The reaction Ge-Ge + H2O → Ge-OH + H-Ge of one molecule with one Ge-Ge bond in GeSe with an amorphous structure (lowest found in a search over such bonds) was studied in r2SCAN on r2SCAN+rVV10 geometries (remark: the same calculation in r2SCAN+rVV10 missed its lab check on reaction energies; a learned potential made the glass), where its reaction energy (from the free gas and the empty glass, negative if favourable) equals 0.30 eV.

Within r2SCAN+rVV10, the etch step *Ga + *NH + HF(g) + NH3(g) → *Ga-F + *NH-H + NH3(g) (HF splitting its H-F bond over Ga and NH, with NH3 as the proton's relay) on GaN(10-10) with coadsorbed NH2 (one on each surface Ga) and H (one on each surface N) (0.99 nm² cell) (remark: not checked against measurements; other bonds change too) is found to have a reaction energy (from the separated reactants to the separated products) of -0.16 eV, a reaction energy (from the separated reactants to the adsorbed products, before desorption) of -0.94 eV and a desorption energy of the gaseous product of 0.78 eV.

the step in which adsorbed Ir(CH2CHCH2)2 and adsorbed H react to give adsorbed Ir(CH2CHCH2) and adsorbed CH3CHCH2 on Ir(100) was studied in RPBE//rev-vdW-DF2 (remark: this method puts whole depositions too far uphill), where its reaction energy (each species adsorbed separately) equals 0.11 eV.

the reaction MoCl4* + H* → MoCl3* + HCl* on Mo/Si-terminated tetragonal MoSi2(110) was studied in optB88-vdW//rev-vdW-DF2 (remark: this method puts whole depositions too far uphill), where its reaction energy (each species adsorbed separately) equals 1.57 eV.

The ligand transfer O* + NbF5 → O-NbF4* + F*, which hands F to a top Al atom (originally bonded to 3 O) on clean amorphous Al2O3 surface (1.11 nm² cell) was studied in r2SCAN+rVV10 (remark: not checked against measurements; one patch of a glass that a learned potential made; the ligand ends on another atom), where its reaction energy (from the separated reactants to the product, at the best site found) equals -3.70 eV.

Within RPBE//rev-vdW-DF2, CH3C(C)CH2(a) → CH3C(C)CH(a) + H(a) on RuAl(110)-Al/Ru (remark: not checked against measurements) is found to have a reaction energy (each species adsorbed separately) of 0.07 eV.

Within rev-vdW-DF2, the reaction Hf(cyclo[CCHCHCHCH])Cp(NH)Cl* → Hf(cyclo[CCHCHCHCH])CpCl* + NH* on Hf/N-terminated HfN(100) (remark: this method puts whole depositions too far uphill) is found to have a reaction energy (each species adsorbed separately) of 1.10 eV.

Within RPBE//r2SCAN+rVV10, the etch step (*Ge)2GeF2 + Br2(g) → (*Ge)GeBrF2 + *GeBr (Br2 breaking the Ge-Ge back bond; once the site has reacted with 1 F2) on mono-F-terminated Ge(111), one F per top-layer Ge (1.25 nm² cell) (remark: not checked against measurements; a ligand bridges two atoms, which the equation doesn't show; an adsorbed atom starts beneath the surface; other bonds change too) is found to have a reaction energy (from the separated reactants to the product) of -0.55 eV.

Within rev-vdW-DF2, C2H4* decomposition to 2 CH2* over silicon-terminated HfSi(210) (axis convention b < c < a) (remark: not checked against measurements) is found to have a reaction energy (each species adsorbed separately) of -0.40 eV.

The reaction Na-O + HF → Na-F + H-O of one molecule with one Na-O bond in Na2Si2O5 with an amorphous structure (at one 2.2 Å bond picked for a low transition state and for a low product, with the attacked Na bonded to 3 O, and the leaving O to 1 Si and 2 Na at angles of 87° and 145° to the bond) was studied in r2SCAN on r2SCAN+rVV10 geometries (remark: the same calculation in r2SCAN+rVV10 missed its lab check on reaction energies; a learned potential made the glass; other bonds change too; the search is unsure in glasses with a metal; the molecule falls apart with no barrier), where its reaction energy (from the free gas and the empty glass, negative if favourable) equals -1.91 eV.

The reaction CH3* + H* → CH4(g) (recombinative desorption) at two neighbouring top atoms (Ge-CH3 and Sn-H) on otherwise H-covered Ge(111) (1.25 nm² cell) was studied in rev-vdW-DF2//r2SCAN+rVV10 (remark: not checked against measurements), where its reaction energy (to the separated products) equals 0.46 eV, its reaction energy (to the adsorbed products, before desorption) equals 0.30 eV and its desorption energy of the gaseous product equals 0.16 eV.

The etch step (*Si)SiI3 → *SiI + SiI2(g) (SiI2 leaving; once the site has reacted with 2 HI) on H-terminated Si(100)-(2×1) (one H per dimer atom) (1.18 nm² cell) was studied in HSE06-D3(BJ)//r2SCAN+rVV10 (remark: not checked against measurements; may include the relief of strain in an etched pit), where its reaction energy (to the adsorbed products, before desorption) equals 0.97 eV.

the reaction CoCp(CO)2* → CoCp(CO)* + CO* on Co/Si-terminated CoSi2(110) was studied in rev-vdW-DF2 (remark: this method puts whole depositions too far uphill), where its reaction energy (each species adsorbed separately) equals -1.24 eV.

Within r2SCAN+rVV10//rev-vdW-DF2, reaction of adsorbed Ni(acac)2 with adsorbed O to Ni(acac)* + CH3C(O)2CHC(CH3)O* on Ni(111) (acac: acetylacetonate) (remark: this method puts whole depositions too far uphill; its magnetic state may differ from rev-vdW-DF2's) is found to have a reaction energy (each species adsorbed separately) of 1.01 eV.

SiH3OC(CF3)(CHC(CF3)(O))(ads) → SiH2OC(CF3)(CHC(CF3)(O))(ads) + H(ads) on Rh(100) was studied in RPBE//rev-vdW-DF2 (remark: not checked against measurements), where its reaction energy (each species adsorbed separately) equals -1.05 eV.

the reaction SiH2N(C(CH3)(NCH3))(CH3)* → Me-amd* + SiH2* on Ni/Si-terminated NiSi(010) (axes b < a < c) (Me-amd: N,N'-dimethylacetamidinate) was studied in rev-vdW-DF2 (remark: not checked against measurements), where its reaction energy (each species adsorbed separately) equals -0.69 eV.

Within optB88-vdW//rev-vdW-DF2, the reaction Al(Me-amd)I* → Al(Me-amd)* + I* on Al-terminated NiAl(100) (Me-amd: N,N'-dimethylacetamidinate) (remark: this method puts whole depositions too far uphill) is found to have a reaction energy (each species adsorbed separately) of -0.11 eV.

Within RPBE//rev-vdW-DF2, the reaction Al(CH3O)(CH3)2* → Al(CH3O)(CH3)* + CH3* on Al-terminated D023-ZrAl3(110) (remark: this method puts whole depositions too far uphill) is found to have a reaction energy (each species adsorbed separately) of -0.26 eV.

Within r2SCAN+rVV10//rev-vdW-DF2, NH3(ads) → NH2(ads) + H(ads) on TaSi2(10-12) (Si termination, N precoverage 7.9 nm⁻²) (1.53 nm² cell) (remark: not checked against measurements; the surface itself rearranges; the search may have missed a lower arrangement of the layer; may include a further rebuilding of the surface) is found to have a reaction energy (each species adsorbed separately) of -1.16 eV.

The etch step (*N)2(*NH)SiF + HF(g) → (*N)2SiF2···*NH2 (HF adding across the Si-N back bond (to *NH), with a neighbouring group of the surface as the proton's relay) on β-Si3N4(0001) terminated with 6.0 NH2/nm² and 6.0 NH/nm² (1.50 nm² cell) was studied in HSE06-D3(BJ)//r2SCAN+rVV10 (remark: not checked against measurements; other bonds change too), where its reaction energy (from the separated reactants to the product) equals 0.20 eV.

CH2CCH* → CH2C* + CH* on Pt(111) was studied in optB88-vdW//rev-vdW-DF2 (remark: not checked against measurements), where its reaction energy (each species adsorbed separately) equals -0.55 eV.

The ligand transfer F* + SiHCl3 → Cl* + SiHFCl2, which hands Cl to a top La atom (originally bonded to 9 F) on LaF3(0001) (1.33 nm² cell) was studied in r2SCAN+rVV10 (remark: not checked against measurements; other bonds change too), where its reaction energy (from the most strongly bound state found to the separated products) equals 0.74 eV.

The reaction Si-O + H2S → Si-SH + H-O of one molecule with one Si-O bond in phosphosilicate glass (PSG) with P:Si = 1:8 (Si32P4O74 model) (at one 1.62 Å bond picked as typical, with the attacked Si bonded to 4 O, and the leaving O to 2 Si at an angle of 148° to the bond) was studied in r2SCAN+rVV10 (remark: this method missed its lab check on reaction energies; the glass is a bond-switching model), where its reaction energy (from the free gas and the empty glass, negative if favourable) equals 1.37 eV.

Within PBE0-D3(BJ) on r2SCAN+rVV10 geometries, the reaction Si-CH3 + CH3OH → Si-OCH3 + CH4 of one molecule with one Si-CH3 bond in organosilicate glass (SiCOH) with one methyl group to three Si (modelled as Si30C10O55H30) (mean over 3 typical bonds) (remark: the same calculation in r2SCAN+rVV10 missed its lab check on reaction energies; the glass is a bond-switching model) is found to have a reaction energy (from the free gas and the empty glass, with the by-product removed to the gas, negative if favourable) of -1.15 eV.